Simulation summary

formula & system & theory & remark & log10(equilibrium coverage) of the molecularly adsorbed species at 250 °C, as a fraction of sites and with reactions neglected \\
\hline
a-Si$_{3}$N$_{4}$ slab terminated by NH$_{2}$ (4.3 nm⁻²) and NH (4.3 nm⁻²) & tetrakis(dimethylamido)hafnium adsorbed on a full inhibitor layer of dichlorodimethylsilane (bound by SiMe2Cl2 + H* → SiC2H6Cl* + HCl; 2.6 per nm²), 1.16 nm² cell, gas at 10 Pa & transition-state theory on HSE06-D3(BJ)//r2SCAN+rVV10 & not checked against measurements; one patch of a glass that a learned potential made; the slab has a lower form; with estimated vibrations & -8.2 \\
W(110) (clean surface) & (cyclopentadienyl)trimethoxohafnium adsorbed on a full inhibitor layer of acetic acid (bound by AcOH → C2H3O2* + ½ H2; 7.4 per nm²), 1.48 nm² cell, gas at 10 Pa & transition-state theory on r2SCAN+rVV10 & not checked against measurements; with estimated vibrations & -9.7 \\
methylated amorphous SiO$_{2}$ with 2.8 Si-CH$_{3}$/nm² and 1.4 OH/nm² (model of SiOCH) & bis(ethylcyclopentadienyl)ruthenium adsorbed, 1.45 nm² cell, gas at 10 Pa & transition-state theory on rev-vdW-DF2//r2SCAN+rVV10 & not checked against measurements; one patch of a glass that a learned potential made; the slab may have a lower form & -6.7 \\
Cu(111) (clean surface) & chlorotrimethylsilane adsorbed, 0.88 nm² cell, gas at 10 Pa & transition-state theory on r2SCAN+rVV10 & - & -6.6 \\